Within LAK on r²SCAN geometries, an O atom (bonded to 1 Ga and 3 Zn; 3.43 Å from the defect) at an O vacancy (charge +2; the missing O was bonded to 1 Ga and 2 Zn; nearest metals Zn at 2.2 Å, Ga at 2.5 Å, Zn at 2.8 Å, Ga at 3.1 Å and Ga at 3.5 Å) in amorphous InGaZnO4 (remark: such values missed their lab check; a learned potential made the glass) is found to have an electric quadrupole coupling constant C_Q of the O-17 nucleus of -2.14 MHz.